First-principles data

Crystal, Space group, System, Method, Energy relative to the unstrained structure [meV per atom], Direction-averaged in-plane stress σip (positive for tension) [GPa]
ordered GaAs0.4Sb0.6, R3m, biaxially strained by +1.5% in the (0001) plane, CHGNet 0.3.0 (machine-learned potential), 1.699, 0.655